{"compound": "Ho4TiO4Se4", "space_group": "C2/m, no. 12", "method": "DFT (r2SCAN)", "formation energy [eV per atom]": -3.0}
{"compound": "Fe2Rh9Ir intermetallic", "space_group": "P4/mmm, no. 123", "method": "DFT (r2SCAN)", "remark": "metallic, and in good metals electrons carry most of the heat", "bulk over shear modulus": 1.86, "longitudinal sound speed [km/s]": 5.99, "transverse sound speed [km/s]": 3.35, "mean sound speed [km/s]": 3.73, "Debye temperature [K]": 465, "minimum lattice thermal conductivity [W/(m K)]": 1.2}